Compound, System, Method, Remark, Result
aqueous reaction in which the HO₂⁻ anion oxidizes the silicon–germanium bond of the SiGe model cluster Si(GeH₃)(OH)₂-GeH₃, "3 extra explicit H2O, [etchant] = 1 M, multistep oxidation pathway", r²SCAN-D4/SMD//B3LYP-D4, this method missed its lab check, "Gibbs energy of the reactant complex relative to the separated reactants (25 °C) -25.7 kJ/mol; Gibbs energy of the first transition state relative to the separated reactants (Si-O forms, 25 °C) 14.5 kJ/mol; Gibbs energy of the intermediate relative to the separated reactants (adduct, 25 °C) -13.5 kJ/mol; Gibbs energy of the second transition state relative to the separated reactants (Ge-O forms, Si-Ge breaks, O-O breaks and H transfer, 25 °C) -24.2 kJ/mol; Gibbs energy of the product complex relative to the separated reactants (25 °C) -473.0 kJ/mol"
H₃PO₄-assisted hydrolysis of the Si–N bond in the SiCN cluster model Si(OH)₃-N(CH₃)₂ in aqueous solution, "extra explicit waters: 3, etchant: 1 M, mechanism: associative", PBE0-D3(BJ)/SMD//B3LYP-D4, this method missed its lab check, "Gibbs energy of the reactant complex relative to the separated reactants (25 °C) -29.2 kJ/mol; Gibbs energy of the first transition state relative to the separated reactants (Si-O forms, 25 °C) -5.1 kJ/mol; Gibbs energy of the first intermediate relative to the separated reactants (adduct, 25 °C) -12.1 kJ/mol; Gibbs energy of the second intermediate relative to the separated reactants (adduct, 25 °C) -16.9 kJ/mol; Gibbs energy of the third transition state relative to the separated reactants (Si-N breaks and H transfer, 25 °C) -4.6 kJ/mol; Gibbs energy of the product complex relative to the separated reactants (25 °C) -105.6 kJ/mol"
Si–O bond cleavage in SiF₃-OSiH₃ (a cluster model of SiO₂) by H₂F₃⁻ in aqueous solution, "extra explicit waters: 3, etchant: 1 M, mechanism: associative", PBE0-D3(BJ)/SMD//B3LYP-D4, this method missed its lab check, "Gibbs energy of the reactant complex relative to the separated reactants (25 °C) 29.3 kJ/mol; Gibbs energy of the first transition state relative to the separated reactants (Si-F forms, 25 °C) 33.6 kJ/mol; Gibbs energy of the first intermediate relative to the separated reactants (adduct, 25 °C) -17.4 kJ/mol; Gibbs energy of the second transition state relative to the separated reactants (Si-F forms and 3 H transfers, 25 °C) 13.6 kJ/mol; Gibbs energy of the second intermediate relative to the separated reactants (adduct, 25 °C) -19.2 kJ/mol; Gibbs energy of the third intermediate relative to the separated reactants (adduct, 25 °C) -20.9 kJ/mol"
aqueous cleavage of the Si-Si bond of SiH(OH)-SiH2 in the ring SiH(OH)(SiH2)3 (a cluster model of amorphous silicon) by F⁻, "extra explicit waters: 3, etchant: 1 M, mechanism: associative", PBE0-D3(BJ)/SMD//B3LYP-D4, this method missed its lab check, "Gibbs energy of the reactant complex relative to the separated reactants (25 °C) 16.9 kJ/mol; Gibbs energy of the first transition state relative to the separated reactants (Si-F forms, 25 °C) 41.8 kJ/mol; Gibbs energy of the first intermediate relative to the separated reactants (adduct, 25 °C) 22.4 kJ/mol; Gibbs energy of the second intermediate relative to the separated reactants (with the bond broken and a new group on the center, 25 °C) -3.8 kJ/mol; Gibbs energy of the third transition state relative to the separated reactants (H transfer, 25 °C) 8.1 kJ/mol; Gibbs energy of the product complex relative to the separated reactants (25 °C) -87.8 kJ/mol"
H₃PO₄-assisted hydrolysis of the Si–N bond in the SiCN cluster model Si(CH₃)(OH)₂-NHSiH₃ in aqueous solution, "extra explicit waters: 3, etchant: 1 M, mechanism: associative", ωB97M-V/C-PCM//B3LYP-D4, this method missed its lab check, "Gibbs energy of the reactant complex relative to the separated reactants (25 °C) 17.3 kJ/mol; Gibbs energy of the first transition state relative to the separated reactants (Si-O forms, 25 °C) 48.7 kJ/mol; Gibbs energy of the intermediate relative to the separated reactants (adduct, 25 °C) 40.1 kJ/mol; Gibbs energy of the second transition state relative to the separated reactants (Si-N breaks and H transfer, 25 °C) 32.8 kJ/mol; Gibbs energy of the product complex relative to the separated reactants (25 °C) -13.1 kJ/mol"
acidic hydrolysis of SiH₃-F with H₃O⁺ in aqueous solution (Si–F bond scission), "extra explicit waters: 3, etchant: 1 M, mechanism: associative", PBE0-D3(BJ)/SMD//B3LYP-D4, "this method missed its lab check; probably too high, as the hydronium must stay beside the bond", "Gibbs energy of the reactant complex relative to the separated reactants (25 °C) 30.3 kJ/mol; Gibbs energy of the intermediate relative to the separated reactants (adduct, 25 °C) 46.5 kJ/mol; Gibbs energy of the second transition state relative to the separated reactants (Si-F breaks and H transfer, 25 °C) 70.1 kJ/mol; Gibbs energy of the product complex relative to the separated reactants (25 °C) 51.3 kJ/mol"
wet-etch step in which HF and H₃O⁺ in water jointly break the Si-O bond of the SiO₂ cluster model SiF₃-OSi(OH)₂F, "microsolvated by 3 additional H2O, c(preassociated etchant) = 1 mol/L, associative path", PBE0-D3(BJ)/SMD//B3LYP-D4, this method missed its lab check, "Gibbs energy of the reactant complex relative to the separated reactants (25 °C) 22.6 kJ/mol; Gibbs energy of the first transition state relative to the separated reactants (Si-F forms and H transfer, 25 °C) 44.8 kJ/mol; Gibbs energy of the first intermediate relative to the separated reactants (adduct, 25 °C) 20.8 kJ/mol; Gibbs energy of the second transition state relative to the separated reactants (Si-O forms, 25 °C) 52.3 kJ/mol; Gibbs energy of the second intermediate relative to the separated reactants (adduct, 25 °C) 45.6 kJ/mol; Gibbs energy of the third intermediate relative to the separated reactants (adduct, 25 °C) 39.2 kJ/mol"
the aqueous cleavage of the Si-Si bond of Si(SiH3)2(OH)-SiH3 (a cluster model of silicon) by HF with H3O⁺, "3 further explicit waters, etchant at 1 mol/L, its parts already together, associative path", r²SCAN-D4/SMD//B3LYP-D4, this method missed its lab check, "Gibbs energy of the reactant complex relative to the separated reactants (25 °C) 24.5 kJ/mol; Gibbs energy of the first transition state relative to the separated reactants (Si-F forms and 3 H transfers, 25 °C) 77.9 kJ/mol; Gibbs energy of the intermediate relative to the separated reactants (adduct, 25 °C) 79.7 kJ/mol; Gibbs energy of the second transition state relative to the separated reactants (Si-Si breaks and 2 H transfers, 25 °C) 125.9 kJ/mol"
aqueous oxidation of the Si-Si bond of Si(BH3⁻)(SiH3)(OH)-SiH3 (a cluster model of silicon with boron) by peracetic acid, "one-step oxidation, [etchant] = 1 M, 3 extra explicit H2O", LC-ωPBE-D3(BJ)/SMD//B3LYP-D4, this method missed its lab check, "Gibbs energy of the reactant complex relative to the separated reactants (25 °C) 17.6 kJ/mol; Gibbs energy of the transition state relative to the separated reactants (2 Si-O bonds form, Si-Si breaks, O-O breaks and 5 H transfers, 25 °C) 131.3 kJ/mol; Gibbs energy of the product complex relative to the separated reactants (25 °C) -501.5 kJ/mol"
Si-N cleavage reaction in silicon nitride wet etching by aqueous HF₂⁻ (model cluster Si(NHSiH₃)(NH₂)₂-NH₂), "extra explicit waters: 3, etchant: 1 M, mechanism: associative", r²SCAN-D4/SMD//B3LYP-D4, this method missed its lab check, "Gibbs energy of the reactant complex relative to the separated reactants (25 °C) 8.0 kJ/mol; Gibbs energy of the first transition state relative to the separated reactants (Si-F forms, 25 °C) 22.1 kJ/mol; Gibbs energy of the intermediate relative to the separated reactants (adduct, 25 °C) -33.1 kJ/mol; Gibbs energy of the second transition state relative to the separated reactants (Si-N breaks, 25 °C) -17.9 kJ/mol; Gibbs energy of the product complex relative to the separated reactants (25 °C) -40.5 kJ/mol"
the aqueous cleavage of the Si-Si bond of Si(SiH3)2(OH)-SiH3 (a cluster model of silicon) by water (helped by NH3), "3 further explicit waters, etchant at 1 mol/L, associative path", r²SCAN-D4/SMD//B3LYP-D4, this method missed its lab check, "Gibbs energy of the reactant complex relative to the separated reactants (25 °C) 4.3 kJ/mol; Gibbs energy of the first transition state relative to the separated reactants (Si-O forms and H transfer, 25 °C) 57.3 kJ/mol; Gibbs energy of the first intermediate relative to the separated reactants (adduct, 25 °C) 47.0 kJ/mol; Gibbs energy of the second intermediate relative to the separated reactants (with the bond broken and a new group on the center, 25 °C) 34.2 kJ/mol; Gibbs energy of the third transition state relative to the separated reactants (H transfer, 25 °C) 26.4 kJ/mol; Gibbs energy of the product complex relative to the separated reactants (25 °C) -71.1 kJ/mol"
In-As bond oxidation in an aqueous medium with Br₂ as the oxidizing agent (InAs represented by an In(OH)₂(H₂O)-AsH₂ cluster), "3 extra explicit H2O, [etchant] = 1 M, multistep oxidation pathway", r²SCAN-D4/SMD//B3LYP-D4, this method missed its lab check; includes the metal's uptake of water; the metal may hold too few waters, "Gibbs energy of the reactant complex relative to the separated reactants (25 °C) -1.6 kJ/mol; Gibbs energy of the intermediate relative to the separated reactants (with the bond whole and no new group other than water on the metal after the oxidant has split, 25 °C) -164.7 kJ/mol; Gibbs energy of the product complex relative to the separated reactants (25 °C) -248.3 kJ/mol"
HCl-induced splitting of GeH₂(OH)-SGeH₃ (GeS₂ model cluster) at its Ge–S bond under aqueous conditions, "3 additional explicit water molecules, 1 M preassociated etchant, direct pathway without adduct formation", ωB97M-V/SMD//B3LYP-D4, this method missed its lab check, "Gibbs energy of the reactant complex relative to the separated reactants (25 °C) 14.7 kJ/mol; Gibbs energy of the transition state relative to the separated reactants (Ge-Cl forms, Ge-S breaks and H transfer, 25 °C) 61.3 kJ/mol; Gibbs energy of the product complex relative to the separated reactants (25 °C) 20.7 kJ/mol"
"SiH(GeH₃)F-H + HO₂⁻ reaction (Si-H oxidation in water, cluster model of SiGe)", "3 extra explicit H2O, [etchant] = 1 M, multistep oxidation pathway", ωB97M-V/C-PCM//B3LYP-D4, this method missed its lab check, "Gibbs energy of the reactant complex relative to the separated reactants (25 °C) 28.1 kJ/mol; Gibbs energy of the intermediate relative to the separated reactants (adduct, 25 °C) -46.4 kJ/mol; Gibbs energy of the product complex relative to the separated reactants (25 °C) -463.1 kJ/mol"
HCl-induced splitting of GaF₂(H₂O)-OGa(OH)₂(H₂O) (Ga₂O₃ model cluster) at its Ga–O bond under aqueous conditions, "extra explicit H2O: 3, etchant: 1 mol/L, preassociated, pathway: metal binds incoming ligand first", PBE0-D3(BJ)/SMD//B3LYP-D4, "this method missed its lab check; includes the metal's uptake of water; the metal may hold too few waters; forms with a further bridge, which can be much lower, were left out", "Gibbs energy of the reactant complex relative to the separated reactants (25 °C) -41.7 kJ/mol; Gibbs energy of the first transition state relative to the separated reactants (Ga-Cl forms, 25 °C) -5.5 kJ/mol; Gibbs energy of the intermediate relative to the separated reactants (with the bond whole and a new group other than water on the metal, 25 °C) -50.0 kJ/mol; Gibbs energy of the second transition state relative to the separated reactants (Ga-O breaks, 25 °C) -9.2 kJ/mol; Gibbs energy of the product complex relative to the separated reactants (25 °C) -30.7 kJ/mol"
"GeH₂(SiH₃)-H + HO₂⁻ reaction (Ge-H oxidation in water, cluster model of SiGe)", "one-step oxidation, [etchant] = 1 M, 3 extra explicit H2O", ωB97M-V/SMD//B3LYP-D4, this method missed its lab check, Gibbs energy of the reactant complex relative to the separated reactants (25 °C) 31.2 kJ/mol; Gibbs energy of the product complex relative to the separated reactants (25 °C) -331.7 kJ/mol
aqueous Si-O scission with F⁻ as the etching species (Si(OH)F₂-OSi(OH)₃ cluster for SiO₂), "extra explicit waters: 3, etchant: 1 M, mechanism: associative", PBE0-D3(BJ)/SMD//B3LYP-D4, this method missed its lab check, "Gibbs energy of the reactant complex relative to the separated reactants (25 °C) -18.7 kJ/mol; Gibbs energy of the first transition state relative to the separated reactants (Si-F forms, 25 °C) 9.4 kJ/mol; Gibbs energy of the first intermediate relative to the separated reactants (adduct, 25 °C) -25.3 kJ/mol; Gibbs energy of the second transition state relative to the separated reactants (Si-O forms, 25 °C) 15.8 kJ/mol; Gibbs energy of the second intermediate relative to the separated reactants (adduct, 25 °C) 12.1 kJ/mol; Gibbs energy of the third transition state relative to the separated reactants (Si-O breaks and 3 H transfers, 25 °C) 45.3 kJ/mol"
H₃PO₄-induced splitting of Si(GeH₃)(OH)₂-GeH₃ (SiGe model cluster) at its Si–Ge bond under aqueous conditions, "extra explicit waters: 3, etchant: 1 M, mechanism: associative", ωB97M-V/SMD//B3LYP-D4, this method missed its lab check, "Gibbs energy of the reactant complex relative to the separated reactants (25 °C) 17.3 kJ/mol; Gibbs energy of the first transition state relative to the separated reactants (Si-O forms, 25 °C) 70.5 kJ/mol; Gibbs energy of the first intermediate relative to the separated reactants (adduct, 25 °C) 64.8 kJ/mol; Gibbs energy of the second transition state relative to the separated reactants (Si-Ge breaks, 25 °C) 79.7 kJ/mol; Gibbs energy of the second intermediate relative to the separated reactants (with the bond broken and a new group on the center, 25 °C) 60.4 kJ/mol; Gibbs energy of the product complex relative to the separated reactants (25 °C) -81.1 kJ/mol"
water-induced splitting of the Si–N linkage of Si(NHSiH₃)₃-NH₂ (a molecular model of silicon nitride) in aqueous media, "associative route in pure H₂O, 3 explicit waters in addition to the reactants", DLPNO-CCSD(T)/CBS//B3LYP-D4 plus ωB97M-V/SMD solvation, this method missed its lab check, "Gibbs energy of the reactant complex relative to the separated reactants (25 °C) 20.3 kJ/mol; Gibbs energy of the first transition state relative to the separated reactants (Si-O forms, 25 °C) 97.3 kJ/mol; Gibbs energy of the intermediate relative to the separated reactants (adduct, 25 °C) 6.7 kJ/mol; Gibbs energy of the product complex relative to the separated reactants (25 °C) -28.9 kJ/mol"
"Ge-Si scission by HO₂⁻(aq) (no O-O scission in the anion, SiGe modeled as the cluster Ge(SiH₃)(OH)₂-SiH₃)", "extra explicit waters: 3, etchant: 1 M, mechanism: associative", ωB97M-V/C-PCM//B3LYP-D4, this method missed its lab check, "Gibbs energy of the reactant complex relative to the separated reactants (25 °C) 1.5 kJ/mol; Gibbs energy of the intermediate relative to the separated reactants (adduct, 25 °C) 4.4 kJ/mol; Gibbs energy of the second transition state relative to the separated reactants (Ge-Si breaks and H transfer, 25 °C) 84.1 kJ/mol; Gibbs energy of the product complex relative to the separated reactants (25 °C) -23.6 kJ/mol"
"reaction Si(SiH₃)F₂-SiH₃ + HF (Si-Si cleavage, aqueous, Si cluster model)", "no further explicit waters, etchant at 1 mol/L, direct path with no adduct", PBE0-D3(BJ)/SMD//B3LYP-D4, this method missed its lab check, "Gibbs energy of the reactant complex relative to the separated reactants (25 °C) 20.1 kJ/mol; Gibbs energy of the transition state relative to the separated reactants (Si-F forms, Si-Si breaks and H transfer, 25 °C) 162.2 kJ/mol; Gibbs energy of the product complex relative to the separated reactants (25 °C) -110.2 kJ/mol"
the aqueous cleavage of the Si-O bond of Si(OSiH3)2(OH)-OSiH3 (a cluster model of SiO2) by HF2⁻ with NH4⁺, "3 further explicit waters, etchant at 1 mol/L, its parts already together, associative path", r²SCAN-D4/SMD//B3LYP-D4, this method missed its lab check, "Gibbs energy of the reactant complex relative to the separated reactants (25 °C) 15.3 kJ/mol; Gibbs energy of the first transition state relative to the separated reactants (Si-F forms, 25 °C) 49.9 kJ/mol; Gibbs energy of the first intermediate relative to the separated reactants (adduct, 25 °C) 32.0 kJ/mol; Gibbs energy of the second transition state relative to the separated reactants (H transfer, 25 °C) 33.5 kJ/mol; Gibbs energy of the second intermediate relative to the separated reactants (adduct, 25 °C) 34.8 kJ/mol; Gibbs energy of the third transition state relative to the separated reactants (Si-O breaks, 25 °C) 46.5 kJ/mol"
the aqueous cleavage of the Ge-Ge bond of Ge(GeH3)(OH)2-GeH3 (a cluster model of germanium) by NH3, "3 further explicit waters, etchant at 1 mol/L, direct path with no adduct", r²SCAN-D4/SMD//B3LYP-D4, this method missed its lab check, "Gibbs energy of the reactant complex relative to the separated reactants (25 °C) 14.0 kJ/mol; Gibbs energy of the first transition state relative to the separated reactants (Ge-N forms and Ge-Ge breaks, 25 °C) 117.5 kJ/mol; Gibbs energy of the intermediate relative to the separated reactants (with the bond broken and a new group on the center, 25 °C) 109.8 kJ/mol; Gibbs energy of the second transition state relative to the separated reactants (H transfer, 25 °C) 113.4 kJ/mol; Gibbs energy of the product complex relative to the separated reactants (25 °C) 22.5 kJ/mol"
Si–Sn bond cleavage in SiF₃-SnH₃ (a cluster model of SiGeSn) by OH⁻ in aqueous solution, "extra explicit waters: 3, etchant: 1 M, mechanism: associative", DLPNO-CCSD(T)/CBS//B3LYP-D4 plus ωB97M-V/SMD solvation, this method missed its lab check, "Gibbs energy of the reactant complex relative to the separated reactants (25 °C) 38.2 kJ/mol; Gibbs energy of the first intermediate relative to the separated reactants (adduct, 25 °C) -61.9 kJ/mol; Gibbs energy of the second transition state relative to the separated reactants (Si-Sn breaks, 25 °C) -46.9 kJ/mol; Gibbs energy of the second intermediate relative to the separated reactants (with the bond broken and a new group on the center, 25 °C) -71.1 kJ/mol; Gibbs energy of the third transition state relative to the separated reactants (Si-O forms, 25 °C) -69.4 kJ/mol; Gibbs energy of the third intermediate relative to the separated reactants (with the bond broken and a new group on the center, 25 °C) -77.5 kJ/mol"